According to DFT-PBEsol, InAlN2(110) surface (I-42d, tetragonal) (5.0 Å film) has a mean distance to the nearest neighbour of 1.888 Å, a distance between the film's outermost nuclei of 3.674 Å and a shortest distance between two atoms of 1.804 Å.